First-principles data

Formula; Space group; Theory; V/N [A^3/atom]
KNiAl2(PO4)3·2H2O; C2/c; r²SCAN+U; 10.9